Simulation summary

| compound | space group | method | result |
|---|---|---|---|
| tetragonal Cu8As | I4/mmm, no. 139 | r²SCAN | 11 component of the elastic stiffness tensor in Voigt notation 228 GPa; 12 component of the elastic stiffness tensor in Voigt notation 90.5 GPa; 13 component of the elastic stiffness tensor in Voigt notation 132 GPa; 33 component of the elastic stiffness tensor in Voigt notation 191 GPa; 44 component of the elastic stiffness tensor in Voigt notation 68.0 GPa; 66 component of the elastic stiffness tensor in Voigt notation 21.3 GPa |
| trigonal Ta4Au2CN | P-3m1, no. 164 | r²SCAN | 11 component of the elastic stiffness tensor in Voigt notation 354 GPa; 12 component of the elastic stiffness tensor in Voigt notation 156 GPa; 13 component of the elastic stiffness tensor in Voigt notation 183 GPa; 33 component of the elastic stiffness tensor in Voigt notation 379 GPa; 44 component of the elastic stiffness tensor in Voigt notation 93.7 GPa; 14 component of the elastic stiffness tensor in Voigt notation -2.4 GPa |
| hexagonal SrCo2Ga9 | P6/mmm, no. 191 | r²SCAN | 11 component of the elastic stiffness tensor in Voigt notation 166 GPa; 12 component of the elastic stiffness tensor in Voigt notation 70.0 GPa; 13 component of the elastic stiffness tensor in Voigt notation 41.6 GPa; 33 component of the elastic stiffness tensor in Voigt notation 152 GPa; 44 component of the elastic stiffness tensor in Voigt notation 56.8 GPa |
| elpasolite Cs2KYF6 | - | r²SCAN | 11 component of the elastic stiffness tensor in Voigt notation 73.4 GPa; 12 component of the elastic stiffness tensor in Voigt notation 14.9 GPa; 44 component of the elastic stiffness tensor in Voigt notation 11.5 GPa |
| orthorhombic Ni7Ge4 | Imm2, no. 44 | r²SCAN | 11 component of the elastic stiffness tensor in Voigt notation 293 GPa; 12 component of the elastic stiffness tensor in Voigt notation 102 GPa; 13 component of the elastic stiffness tensor in Voigt notation 177 GPa; 22 component of the elastic stiffness tensor in Voigt notation 279 GPa; 23 component of the elastic stiffness tensor in Voigt notation 101 GPa; 33 component of the elastic stiffness tensor in Voigt notation 295 GPa |
| La2O2Te | I4/mmm | r²SCAN | 11 component of the elastic stiffness tensor in Voigt notation 156 GPa; 12 component of the elastic stiffness tensor in Voigt notation 40.0 GPa; 13 component of the elastic stiffness tensor in Voigt notation 40.5 GPa; 33 component of the elastic stiffness tensor in Voigt notation 106 GPa; 44 component of the elastic stiffness tensor in Voigt notation 21.9 GPa; 66 component of the elastic stiffness tensor in Voigt notation 52.1 GPa |
| monoclinic Ag4ZnIn2 | C2/m, no. 12 | r²SCAN | 11 component of the elastic stiffness tensor in Voigt notation 85.2 GPa; 12 component of the elastic stiffness tensor in Voigt notation 65.6 GPa; 13 component of the elastic stiffness tensor in Voigt notation 71.7 GPa; 22 component of the elastic stiffness tensor in Voigt notation 113 GPa; 23 component of the elastic stiffness tensor in Voigt notation 63.6 GPa; 33 component of the elastic stiffness tensor in Voigt notation 112 GPa |
| cubic BaRhSb | P213, no. 198 | r²SCAN+rVV10 | 11 component of the elastic stiffness tensor in Voigt notation 86.3 GPa; 12 component of the elastic stiffness tensor in Voigt notation 53.8 GPa; 44 component of the elastic stiffness tensor in Voigt notation 21.6 GPa |